Calculated properties

At the HSE06 level, AgRe2O8 [P-1] shows a calculated Eg (monolayer) of 2.17 eV.

According to HSE06, monoclinic C8H5CoKO5 [C2/c, no. 15] has a calculated Eg (monolayer) of 3.31 eV.

According to HSE06, monoclinic diantimony trioxide [C2/m, no. 12] has a calculated Eg (monolayer) of 4.37 eV.

According to HSE06, trigonal Ga2SeS [P-3m1, no. 164] has a calculated Eg (monolayer) of 3.11 eV.

According to r²SCAN+rVV10, triclinic PbMgGe2Cl8 [P-1, no. 2] has a calculated Eg (monolayer) of 3.89 eV and a calculated single-layer band gap including spin-orbit interaction of 3.38 eV.

According to r²SCAN+rVV10, WTe2 [P21/m] has a calculated Eg (monolayer) of 0.00 eV.

At the r²SCAN+rVV10 level, rhombohedral Sr2PdZn [R3m, no. 160] shows a calculated Eg (monolayer) of 0.00 eV.

According to HSE06, monoclinic ZnSbO2Cl [P21/m, no. 11] has a calculated Eg (monolayer) of 4.69 eV.